Calculated properties

aqueous-phase [Hf(SO4)(OH)2(H2O)3] (distorted octahedral, singlet, ligand bound by 1 sulfuryl O; ligand, in any protonation state: sulfate) was studied in B3LYP-D4/C-PCM with no outer waters, where its bond length from Hf to the ligand's sulfuryl O equals 2.120 Å, its shortest hafnium–hydroxide bond length equals 1.969 Å, its longest Hf–O(hydroxo) distance equals 1.974 Å, its shortest Hf–O(water) distance equals 2.206 Å and its Hf–H2O bond length (max) equals 2.282 Å. aqueous-phase [Cu(HO2)2(H2O)3] (square pyramidal, doublet, ligand bound by 2 O, protonated at O ×2; ligand, in any protonation state: peroxide) was studied in B3LYP-D4/C-PCM with no outer waters, where its d(Cu–O_ligand) equals 1.949 Å, its shortest Cu–O(water) distance equals 2.060 Å and its Cu–H2O bond length (max) equals 2.385 Å. rocksalt-structured Al0.83Sc0.17N with substitutional La at a cation fraction of 4.17% (relaxed lattice parameters and positions (zero stress), one Al38Sc8La2N48 SQS, no configurational averaging) was studied in HSE06 on r2SCAN+rVV10 geometries (remark: the same calculation in r2SCAN+rVV10 missed its lab check), where its ΔE relative to wurtzite equals 332.9 meV per formula unit. The reaction O-H* + MoOF4 → O-MoF4(OH)* on amorphous MoO3 slab with a surface OH density of 4.1 per nm², modeling the native oxide on molybdenum (cell footprint 1.46 nm², gas pressure set to 10 Pa) was studied in transition-state theory on optB88-vdW//r2SCAN+rVV10 (remark: r2SCAN+rVV10 missed its lab check on sticking probabilities; an upper limit; from a constrained structure, not a true saddle; one patch of a glass that a learned potential made; with estimated vibrations), where its log10 k_fwd (k_fwd in s⁻¹, adsorbed reactant) at 250 °C equals 4.3. Within RPBE, Zr on Al's site paired with one Al vacancy in Al3Zr in Pm-3m (remark: the same calculation in r2SCAN missed its lab check on diffusion in compounds) is found to have a barrier height for migration of 0.92 eV and an E_a of diffusion including the defect formation energy, stoichiometric compound at 300 °C of 2.29 eV. Within RPBE//r2SCAN+rVV10, the reaction N(g) → N(surface) on RuAl (110) surface, bare before adsorption, with 16.0 × 10¹⁴ N atoms/cm² adsorbed (cell area 1.00 nm²) (remark: r2SCAN+rVV10 missed its lab check; a rebuilt layer, which a real surface needn't reach; r2SCAN+rVV10's magnetism here may be an artefact) is found to have a mean energy change of the reaction on going from zero to this coverage of -4.93 eV. Within DFT-PBEsol, tellurium-doped HfO2, orthorhombic, space group Pbcn (No. 60), 3.12% cation-site doping (relaxed lattice parameters and positions (zero stress), one Hf31TeO64 SQS, no configurational averaging) (remark: not checked against measurements) is found to have an energy relative to the polar orthorhombic Pca2_1 phase of 63.9 meV per formula unit. Within rev-vdW-DF2 on r2SCAN+rVV10 geometries, single Sb atom on freestanding graphene with a H-terminated four-atom hole (one C and its three neighbours), one H on each of 6 rim atoms (remark: the same calculation in r2SCAN+rVV10 missed its lab check) is found to have a maximum binding energy over all sites, relative to the free atom (positive = bound) of 1.11 eV, a transition-state energy for penetration relative to the free atom of 0.15 eV, an energy at the global minimum site vs. adatom on the pristine sheet of -0.93 eV and a ΔE_TS for passing through the sheet (ref. adatom on pristine sheet) of 0.34 eV. the gas-phase reaction Ru(tmm)(CO)2 + Si(CH3)(OSiH3)3 → Ru(Si(OSiH3)3)(CH3)(tmm)(CO)2 (second reactant: a molecular model of a methyl; surface modeled: a low-k organosilicate; tmm: trimethylenemethane) was studied in ωB97M-V//ωB97X-D3(BJ) (remark: not checked against measurements; the pair has a much lower bound form, so the molecule may stay on the site instead), where its Δ_rH(298 K) equals -13.5 kJ/mol, its ΔG_rxn (100 °C, 1 bar) equals 65.0 kJ/mol, its ΔG_rxn (200 °C, 1 bar) equals 86.4 kJ/mol, its ΔG_rxn (300 °C, 1 bar) equals 107.7 kJ/mol and its ΔG_rxn (400 °C, 1 bar) equals 128.8 kJ/mol. The reaction Ru(tmm)(CO)3 → RuC7H6O3* (in which its C bonds to the surface's N; Ru(tmm)(CO)3 = tricarbonyl(trimethylenemethane)ruthenium) on bare TiN(100) (1.16 nm² cell, gas at 10 Pa) was studied in transition-state theory on r2SCAN+rVV10 (remark: this method missed its lab check on sticking probabilities; the product can fall back, so it assumes a further step that takes 1 s), where its log₁₀ of the net reaction rate per surface site (s⁻¹) at 150 °C, side reactions ignored equals -2.9, its log₁₀ of the net reaction rate per surface site (s⁻¹) at 250 °C, side reactions ignored equals -3.4, its log₁₀ of the net reaction rate per surface site (s⁻¹) at 350 °C, side reactions ignored equals -5.3 and its log₁₀ of the net reaction rate per surface site (s⁻¹) at 450 °C, side reactions ignored equals -6.7. Within HSE06 ΔSCF on r2SCAN geometries, the O atom (of those within 4 Å) whose 1s level changes most at an O vacancy holding one H (charge -1; with two electrons trapped on metals) in non-crystalline Ga-Zn oxide of metal composition Ga:Zn = 1:2 (remark: not checked against measurements; a learned potential made the glass; without the cell's charged background, about 0.2 eV higher per unit of positive charge; some sites may ionize in a larger cell; some sites include a lasting rearrangement of the glass; most sites are probably less stable than at charge +1) is found to have an O 1s core-level shift (CLS) averaged over 5 sites and referenced to the mean O binding energy in the defect-free film of -0.24 eV, an E_b(O 1s, lowest of 5 sites) − E_b(O 1s, defect-free film mean) of -0.85 eV and an E_b(O 1s, highest of 5 sites) − E_b(O 1s, defect-free film mean) of 0.19 eV. Within DFT-r2SCAN, an In atom (bonded to 6 O at 2.09 to 2.55 Å) in non-crystalline In-Ga oxide of metal composition In:Ga = 3:1 (pristine, quenched model 1) (remark: such values missed their lab check, which had only other elements; a learned potential made the glass) is found to have a ¹¹⁵In NMR quadrupolar coupling parameter C_Q of 329 MHz and an EFG asymmetry parameter η of 0.70. wurtzite Al0.75Sc0.25N carrying Mg on the cation sublattice at 4.17% site occupancy and O on the anion sublattice at 4.17% site occupancy (relaxed lattice parameters and positions (zero stress), one Al34Sc12Mg2N46O2 SQS, no configurational averaging) was studied in r2SCAN+rVV10 (remark: this method missed its lab check), where its ion-clamped dielectric constant perpendicular to c equals 4.74 and its ion-clamped dielectric constant parallel to c equals 4.93. Within optB88-vdW//rev-vdW-DF2, CH3OH on Ni/Si-terminated NiSi(111) (remark: the same calculation in rev-vdW-DF2 missed its lab check) is found to have an adsorption energy ΔE_ads (exothermic negative) of -0.84 eV and a formation energy (gas-phase references: CH4, H2O, H2) of 0.31 eV. Within DFT-r2SCAN, paired Pt and Al vacancies in platinum dialuminide in Fm-3m, #225 (remark: this method missed its lab check on diffusion in compounds) is found to have a barrier height for migration of 1.21 eV and an E_a of diffusion including the defect formation energy, stoichiometric compound at 300 °C of 4.71 eV. F⁺ fragment ion production via e⁻ + SiOF2 → SiOF + F⁺ + 2e⁻ in the gas phase was studied in CCSD(T)//ωB97X-D3(BJ) (remark: not checked against measurements), where its thermodynamic threshold (T = 0 K) equals 23.55 eV.